{"compound": "clean Si(100)-p(2×2) with buckled dimers", "system": "surface Si atom (bonded to 3 Si, and to Ti of the adsorbate; 0.1 Å below the adsorbate-free surface's top heavy atom; one of 2 alike) beside reacted TiBr4 (split into Br3Ti (on Si) and Br (on Si)), surface concentration Γ = 0.85 nm⁻²", "method": "r²SCAN+rVV10", "remark": "other products may be lower", "shortest Si–Si bond length [Å]": 2.37, "longest Si–Si bond [Å]": 2.43, "Si–Ti(ads) bond length [Å]": 2.74}